DFT results

According to PBEsol on HSE06 geometries, a rhenium atom occupying an aluminum lattice site (ReAl) in alpha-Al2O3 (charge +1, spin 3/2, about C3 symmetry, nucleus: Al with 6 O at 1.85 to 1.98 Å, 3.53 Å from the atom with the most spin, mean of 3 alike) (remark: the isotropic part lacks core polarization) has an a_iso(²⁷Al) of 4.55 MHz and a ²⁷Al dipolar hyperfine coupling b (A∥ = a_iso + 2b) of 0.67 MHz. At the HSE level, the beryllium–boron complex (BeAl–BAl) in wurtzite AlN (charge 0, spin 1/2, about C1 symmetry, nucleus: Al with 4 N at 1.87 to 1.95 Å, 1.95 Å from the atom with the most spin) (remark: the isotropic part lacks core polarization) shows an a_iso(²⁷Al) of -26.3 MHz and a ²⁷Al dipolar hyperfine coupling b (A∥ = a_iso + 2b) of 0.83 MHz.